compound & space group & theory & result \\
\hline
Ba7Ti2Nb4O21 & R-3m & r²SCAN & mean Bader charge (Ba) 1.60 e; mean Bader charge (Ti) 2.29 e; mean Bader charge (Nb) 2.77 e; mean Bader charge (O) -1.28 e \\
Rb2MnMoN4 & C2 & r²SCAN & mean Bader charge (Rb) 0.82 e; mean Bader charge (Mn) 1.59 e; mean Bader charge (Mo) 2.12 e; mean Bader charge (N) -1.34 e \\